Calculated properties

We ran rev-vdW-DF2 on an ordered monolayer of the alkene C20H40 (C-H* + R-CH=CH2 → C-CH2CH2R*, R = octadecyl) on H-passivated diamond(111) surface, with every outermost C atom capped by one H (molecular coverage 4.56 nm⁻², 1 per periodic cell) (remark: this kind of calculation missed its lab check) and found that its monolayer thickness (top atom of the uncoated surface to top atom of the molecules, excluding H) is 20.5 angstrom.
When an ordered monolayer of the carboxylic acid C12H24O3 (R-COOH → RCOO* + ½ H2, R = 11-hydroxyundecyl) on (111) face of bare platinum (molecular coverage 4.28 nm⁻², 2 per periodic cell) is calculated with rev-vdW-DF2 (remark: this kind of calculation missed its lab check), the monolayer thickness (top atom of the uncoated surface to top atom of the molecules, excluding H) is 13.6 angstrom.
When an ordered monolayer of the aminosilane C8H21NSi (O-H* + R-SiMe2(NMe2) → O-SiMe2R* + HNMe2, R = butyl) on monoclinic HfO$_{2}$(001) hydroxylated to 7.6 bridging OH nm⁻² (molecular coverage 2.53 nm⁻², 2 per periodic cell) is calculated with rev-vdW-DF2 (remark: this kind of calculation missed its lab check), the monolayer thickness (top atom of the uncoated surface to top atom of the molecules, excluding H) is 5.8 angstrom.
When an ordered monolayer of the phosphonic acid C18H39O3P (R-PO(OH)2 → RPO3H* + ½ H2, R = octadecyl) on bare Cu(110) (4.46 molecules per nm², 2 per cell) is calculated with rev-vdW-DF2 (remark: this kind of calculation missed its lab check), the monolayer thickness (top atom of the uncoated surface to top atom of the molecules, excluding H) is 20.1 angstrom.
When an ordered monolayer of the aminosilane C15H35NOSi (O-H* + R-SiMe2(NMe2) → O-SiMe2R* + HNMe2, R = 11-hydroxyundecyl) on hydroxylated α-Al$_{2}$O$_{3}$(0001) (15.3 bridging OH/nm²) (molecular coverage 2.04 nm⁻², 2 per periodic cell) is calculated with rev-vdW-DF2 (remark: this kind of calculation missed its lab check), the monolayer thickness (top atom of the uncoated surface to top atom of the molecules, excluding H) is 8.2 angstrom.
We ran rev-vdW-DF2 on an ordered monolayer of the carboxylic acid C11H5F17O2 (R-COOH → RCOO* + ½ H2, R = 1H,1H,2H,2H-perfluorodecyl) on adsorbate-free RuAl(110) (molecular coverage 3.19 nm⁻², 2 per periodic cell) (remark: this kind of calculation missed its lab check; r2SCAN+rVV10's magnetism here may be an artefact) and found that its monolayer thickness (top atom of the uncoated surface to top atom of the molecules, excluding H) is 14.7 angstrom.
We ran rev-vdW-DF2 on an ordered monolayer of the carboxylic acid C3H6O2 (R-COOH → RCOO* + H*, R = ethyl, H* on a surface anion) on adsorbate-free GaN(10$\bar{1}$0) (molecular coverage 4.06 nm⁻², 2 per periodic cell) (remark: this kind of calculation missed its lab check) and found that its monolayer thickness (top atom of the uncoated surface to top atom of the molecules, excluding H) is 4.2 angstrom.
We ran rev-vdW-DF2 on an ordered monolayer of the phosphonic acid C18H39O3P (R-PO(OH)2 → RPO3* + H2, R = octadecyl) on bare Ru(0001) (3.17 molecules per nm², 1 per cell) (remark: this kind of calculation missed its lab check) and found that its monolayer thickness (top atom of the uncoated surface to top atom of the molecules, excluding H) is 16.0 angstrom.